{"compound": "underdense amorphous InGaZnO4 of density 5.53 g/cm³", "system": "Ga atom (bonded to 4 O; 2.33 Å from the defect) at interstitial H (charge -1; as a hydroxyl; nearest metals Ga at 2.3 Å, Ga at 2.4 Å, Ga at 3.0 Å, Ga at 3.0 Å and Ga at 3.1 Å)", "method": "r2SCAN meta-GGA", "remark": "such values missed their lab check; a learned potential made the glass; metals trap two of the electrons, and in HSE06 such forms are almost never as stable as charge +1; includes a lasting rearrangement of the glass", "⁷¹Ga quadrupolar coupling constant C_Q [MHz]": 21.6, "asymmetry ηQ of the quadrupole coupling tensor": 0.51}
{"compound": "amorphous Ga-Zn oxide (Ga:Zn = 5:1)", "system": "Ga atom (bonded to 4 O at 1.79 to 1.98 Å), defect-free, quenched sample 1", "method": "r2SCAN meta-GGA", "remark": "such values missed their lab check; a learned potential made the glass", "⁷¹Ga quadrupolar coupling constant C_Q [MHz]": 26.9, "asymmetry ηQ of the quadrupole coupling tensor": 0.28}
{"compound": "amorphous In-Ga-Zn oxide (In:Ga:Zn = 1:3:6)", "system": "Ga atom (bonded to 4 O at 1.78 to 1.91 Å), defect-free, quenched sample 2", "method": "r2SCAN meta-GGA", "remark": "such values missed their lab check; a learned potential made the glass", "⁷¹Ga quadrupolar coupling constant C_Q [MHz]": 18.0, "asymmetry ηQ of the quadrupole coupling tensor": 0.80}
{"compound": "amorphous oxide of Ga and Zn in the atomic ratio 1:1", "system": "Ga atom (bonded to 4 O; 3.18 Å from the defect) at interstitial H (charge +1; as a hydroxyl; nearest metals Ga at 2.2 Å, Zn at 2.4 Å, Zn at 2.5 Å, Zn at 2.6 Å and Ga at 2.7 Å)", "method": "HSE06 on r2SCAN geometries", "remark": "such values missed their lab check; a learned potential made the glass", "⁷¹Ga quadrupolar coupling constant C_Q [MHz]": -16.4}